Calculated properties

* intermetallic Fe2Al in I4/mmm: PBEsol+DMFT largest screened d-shell local moment in the paramagnetic phase 1.445 μ_B, maximum equal-time d-shell moment 2.166 μ_B, ratio of the quasiparticle effective mass to the band mass 3.697
* MnC4N6 in P42/mnm, P substituting for N (next to 1 C), 1 in 24: PBEsol+DMFT (remark: not the ground state) largest screened d-shell local moment in the paramagnetic phase 4.801 μ_B, maximum equal-time d-shell moment 4.821 μ_B
* intermetallic Zr2FeIn in P4/mmm, (110) facet, film thickness 4.4 Å: PBEsol+DMFT largest screened d-shell local moment in the paramagnetic phase 0.249 μ_B, maximum equal-time d-shell moment 1.778 μ_B, ratio of the quasiparticle effective mass to the band mass 1.142
* chromium rhodium selenide (CrRh2Se4) in P-1: PBEsol+DMFT largest screened d-shell local moment in the paramagnetic phase 3.721 μ_B, maximum equal-time d-shell moment 3.892 μ_B
* Cr4GeC2P in P-6m2: PBEsol+DMFT largest screened d-shell local moment in the paramagnetic phase 0.838 μ_B, maximum equal-time d-shell moment 2.112 μ_B
* intermetallic FePd3Au in C2/c, (001) facet, film thickness 6.7 Å: PBEsol+DMFT largest screened d-shell local moment in the paramagnetic phase 3.067 μ_B, maximum equal-time d-shell moment 3.146 μ_B
* MoAl12 in Im-3: PBEsol+DMFT largest screened d-shell local moment in the paramagnetic phase 0.057 μ_B, maximum equal-time d-shell moment 1.694 μ_B
* Fe2GaSi in P4/mmm: PBEsol+DMFT largest screened d-shell local moment in the paramagnetic phase 0.233 μ_B, maximum equal-time d-shell moment 1.630 μ_B
* zinc molybdenum oxide (ZnMoO4) in C2/m, Cl substitutional on O (site 3 of 5), substitution level 1/16: PBEsol+DMFT largest screened d-shell local moment in the paramagnetic phase 0.874 μ_B, maximum equal-time d-shell moment 1.664 μ_B
* intermetallic AlIrCo4 in F-43m: PBEsol+DMFT largest screened d-shell local moment in the paramagnetic phase 0.747 μ_B, maximum equal-time d-shell moment 1.582 μ_B, ratio of the quasiparticle effective mass to the band mass 1.989
* intermetallic CrRu2Co in P4/mmm: PBEsol+DMFT largest screened d-shell local moment in the paramagnetic phase 0.606 μ_B, maximum equal-time d-shell moment 2.190 μ_B
* intermetallic V6W5Mo in Immm: PBEsol+DMFT largest screened d-shell local moment in the paramagnetic phase 0.126 μ_B, maximum equal-time d-shell moment 1.789 μ_B, ratio of the quasiparticle effective mass to the band mass 1.121
* L12 TiAl3 in Pm-3m: PBEsol+DMFT largest screened d-shell local moment in the paramagnetic phase 0.177 μ_B, maximum equal-time d-shell moment 1.656 μ_B
* molybdenum platinum silicide (MoPt2Si3) in Pmc21, Sn substitutional on Si (next to 1 Mo, 5 Pt and 2 Si), substitution level 1/12: PBEsol+DMFT largest screened d-shell local moment in the paramagnetic phase 0.083 μ_B, maximum equal-time d-shell moment 1.688 μ_B
* Hf3Zr4TiN8 in P3m1, C substituting for N (site 2 of 8), 12.5% C: PBEsol+DMFT largest screened d-shell local moment in the paramagnetic phase 0.064 μ_B, maximum equal-time d-shell moment 1.393 μ_B
* zinc chromium gallium selenide (Zn2Cr3GaSe8) in R-3m, neutral Ga antisite on the Cr site, cell size N_atoms = 28: PBEsol+DMFT (remark: not the ground state) largest screened d-shell local moment in the paramagnetic phase 3.236 μ_B, maximum equal-time d-shell moment 3.436 μ_B
* hafnium vanadium gallium nitride (HfVGaN) in P-3m1, neutral N vacancy (next to 6 V), cell size N_atoms = 32: PBEsol+DMFT largest screened d-shell local moment in the paramagnetic phase 0.277 μ_B, maximum equal-time d-shell moment 1.862 μ_B
* intermetallic TiPt7 in I4/mmm, (100) facet, film thickness 3.9 Å: PBEsol+DMFT largest screened d-shell local moment in the paramagnetic phase 0.031 μ_B, maximum equal-time d-shell moment 1.534 μ_B, ratio of the quasiparticle effective mass to the band mass 1.010
* scandium ruthenium lead oxide (ScRuPb2O6) in P21/c, neutral Sc vacancy, cell size N_atoms = 40: PBEsol+DMFT (remark: not the ground state) largest screened d-shell local moment in the paramagnetic phase 1.525 μ_B, maximum equal-time d-shell moment 2.149 μ_B
* intermetallic PdAu7 in Fm-3m, Ag substitutional on Au (next to 12 Au), 14.3% Ag doping: PBEsol+DMFT largest screened d-shell local moment in the paramagnetic phase 0.015 μ_B, maximum equal-time d-shell moment 0.601 μ_B
* cobalt nickel gold nitride (CoNi2AuN) in P4/mmm, Zn substitutional on Co, substitution level 1/6: PBEsol+DMFT largest screened d-shell local moment in the paramagnetic phase 1.257 μ_B, maximum equal-time d-shell moment 1.703 μ_B
* V3MnRe2Co3Pt3 in P-1: PBEsol+DMFT largest screened d-shell local moment in the paramagnetic phase 3.038 μ_B, maximum equal-time d-shell moment 3.334 μ_B
* SrSiO3 in Pm-3m, Nb substituting for Si, 25% Nb: PBEsol+DMFT largest screened d-shell local moment in the paramagnetic phase 0.890 μ_B, maximum equal-time d-shell moment 1.502 μ_B
* TiWCo5RuAl4 in Pmmm: PBEsol+DMFT largest screened d-shell local moment in the paramagnetic phase 0.362 μ_B, maximum equal-time d-shell moment 1.586 μ_B, ratio of the quasiparticle effective mass to the band mass 1.546